Simulation summary

| Formula | Symmetry | System | Method | Remark | Result |
|---|---|---|---|---|---|
| ScHfRhZn | F-43m | neutral rhodium vacancy defect, 32-atom supercell | optB86b-vdW | - | density of states within about 0.4 eV of the Fermi level 0.765 states/eV per atom |
| Li4Sr3Si2N6 | C2/m | carbon replacing nitrogen (7-fold site), 1 out of 18 | DD-r2SCANH | - | calculated gap between filled and empty levels 2.373 eV; net spin moment of the cell 1 μB; largest spin moment on one atom 0.445 μB |
| Ga2S2Te | I4_1md | phosphorus replacing sulfur, 1 out of 12 | r2SCAN+D3(BJ)-ATM | doubtful | net spin moment of the cell 0.333 μB; largest spin moment on one atom 0.070 μB |
| Pd2Cu3 | C2/m | Au substituting for Pd, 1 in 12 | MACE-MPA-0 (machine-learned potential) | - | substitution energy 0.09 eV |
| Rh2AgGa2 | P4/mbm | - | PBEsol+DMFT | - | calculated band gap 0.00 eV |
| SrCu2O3 | Cmmm | molybdenum replacing strontium, 1 out of 6 | HSE06 hybrid DFT | doubtful | net spin moment of the cell 8 μB |
| LaNiSnSi(0 0 1) surface | Cmcm | 8.6-Å-thick slab | r2SCAN meta-GGA | - | work function 3.92 eV |
| HfMn8Al3 | P3m1 | neutral Al vacancy (next to 4 Al and 12 Mn), 36-atom cell, from the pure elements | DFT (PBEsol) | doubtful | defect formation energy 3.67 eV |
| MgSc3Ni2 | P4/mmm | - | SevenNet-l3i5 (machine-learned potential) | - | energy of formation -0.37 eV per atom |
| Zn6Se5Te(10-10) surface | P31m | 18.1-Å-thick slab | r2SCAN meta-GGA | - | ionization potential 5.80 eV |
| RbInAs | C2/m | germanium replacing indium, 1 out of 12 | r2SCAN meta-GGA | - | lattice constant a 11.31 Å; lattice constant b 4.458 Å; lattice constant c 8.069 Å; mean distance from the doped site to its 4 nearest neighbours 2.691 Å; change in volume per atom 0.025 % |
| Fe3Co4NiB4 | Cmm2 | manganese replacing iron (next to 4 B, 8 Co, 1 Fe and 2 Ni), 1 out of 9 | r2SCAN meta-GGA | - | lattice constant a 4.152 Å; lattice constant b 7.210 Å; lattice constant c 7.072 Å; mean distance from the doped site to its 15 nearest neighbours 2.478 Å; change in volume per atom 0.410 % |